crystal, case, method, remark, "change in transition-state energy from the clean surface, with both energies relative to the gas [eV]"
"SiH3N(CH3)2(ads) → SiH2N(CH3)2(ads) + H(ads) on TaSi2(10-12) (Si termination, Si precoverage 11.8 nm⁻²)", 1.53 nm² of surface per periodic cell, r²SCAN+rVV10//rev-vdW-DF2, the same calculation in rev-vdW-DF2 missed its lab check on clean surfaces' barriers; the saddle has no imaginary mode on a rigid slab; it binds differently on the clean surface, 1.09
the reaction Ir(CH2CHCH2)3* → Ir(CH2CHCH2)2(CH2CCH2)* + H* on Ir(211) precovered with 7.7 CO per nm², 1.82 nm² cell, RPBE//rev-vdW-DF2, -, 4.15